DFT results

HISS predicts that a near-interface Si vacancy in Si3N4/Si(001) (1.2 Å into the Si from interface 1, at a site bonded to 2 N + 2 Si) (remark: one site in one model; shallow levels aren't counted; the defect moves or rebonds away from this site; includes a wider rearrangement of the stack; its rebonding leaves an atom further out short of a bond) has a q(EF = E_VBM), Si of 0.00 e and a q at EF = E_CBM of Si of -1 e.
r²SCAN predicts that O_i close to the Si(110)–SiO2 boundary (5.7 Å into the amorphous SiO2 from interface 2, bonded to 1 H + 1 O at charge 0, bonded to 1 H + 1 Si at charge -2) (remark: one site in one model; shallow levels aren't counted; the defect moves or rebonds away from this site) has a q(EF = E_VBM), Si of 0.00 e and a q at EF = E_CBM of Si of -2 e.